Calculated properties

We ran vdW-DF2 on hexagonal chromium monohydride and found that its magnetization M is 0.00 Bohr magnetons per atom.